First-principles data

amorphous SiO<sub>2</sub> surface with an OH density of 4.1 nm⁻², reaction O-[C3H9Si]* + Ru(acac)3 → O-Ru(acac)2* + [C3H9Si]acac (Ru(acac)3 = tris(acetylacetonato)ruthenium) at a full inhibitor layer of (dimethylamino)trimethylsilane (bound by SiMe3(NMe2) + H* → SiC3H9* + C2H7N; 2.8 per nm²), less one molecule per cell,, 10 Pa gas pressure, 1.45 nm² cell | transition-state theory on r²SCAN+rVV10 (remark: not checked against measurements; a higher saddle may lie on the way; crowded by its periodic images; one patch of a glass that a learned potential made; the slab has a lower form; with estimated vibrations) | log10 of the site-normalised net rate (s⁻¹) at 150 °C, parallel reactions not considered: -37.0 | log10 of the site-normalised net rate (s⁻¹) at 250 °C, parallel reactions not considered: -30.9 | log10 of the site-normalised net rate (s⁻¹) at 350 °C, parallel reactions not considered: -26.7
amorphous Si3N4 with 4.3 NH2 and 4.3 NH per nm², reaction C2F3O2* + H* → CHF3 + CO2* at a full inhibitor layer of CF3COOH (bound by CF3COOH + NH2* → C2O2F3* + NH3; 3.4 per nm²), 1.16 nm² cell | transition-state theory on r²SCAN+rVV10 (remark: this method missed its lab check on layers' densities and losses; its edge-sharing tetrahedra may be unusually reactive; one patch of a glass that a learned potential made; the loss may only thin the layer; the slab has a lower form) | log10 of the site-normalised net rate (s⁻¹) at 150 °C, parallel reactions not considered: -20.6 | log10 of the site-normalised net rate (s⁻¹) at 250 °C, parallel reactions not considered: -14.0 | log10 of the site-normalised net rate (s⁻¹) at 350 °C, parallel reactions not considered: -9.6 | log10 of the site-normalised net rate (s⁻¹) at 450 °C, parallel reactions not considered: -6.4